Simulation summary

[GGA-PBEsol] hexagonal Mg3Ca in P6_3/mmc, fixed Mg3Y cell: phonon contribution to the basal-plane electrical resistivity at 300 K = 10.66 μΩ-cm, phonon resistivity ρ_ph parallel to c at T = 300 K = 14.35 μΩ-cm, electron-phonon coupling constant λ = 0.269, electronic mean free path ℓ at 300 K = 11.58 nm
[r²SCAN] rhombohedral Nb2W2C3 in R3m: phonon contribution to the basal-plane electrical resistivity at 300 K = 42.89 μΩ-cm, phonon resistivity ρ_ph parallel to c at T = 300 K = 87.80 μΩ-cm, electron-phonon coupling constant λ = 0.668, electronic mean free path ℓ at 300 K = 3.179 nm